| Compound | Case | Method | Mean bond length of Al [Å] | Mean bond length of Ta [Å] |
|---|---|---|---|---|
| (Al, Ta) co-doped monoclinic ZrO₂ (P21/c) with 6.25% Al and 6.25% Ta on the cation sites | clamped to the polar phase's (001) plane at +2% biaxial strain, in its own lowest orientation, one quasi-random Zr28Al2Ta2O64 cell | r2SCAN+rVV10 | 1.943 | 2.038 |